DFT results

Calculations on cesium diuranate (Cs2U2O7) (space group C2/m, monoclinic) (temperature: 300) with Boltzmann equation in PET-OMat, on a structure that the potential relaxed and DFT didn't yield a MLIP-BTE fraction of phonon thermal conductivity arising from intermode tunneling at room temperature of 20 %, a 4ph share of the total scattering rate of heat-carrying phonons at room temperature (phonon BTE with an ML potential) of 17 % and a Λ50 at room temperature (phonon BTE, MLIP) of 2.7 nm.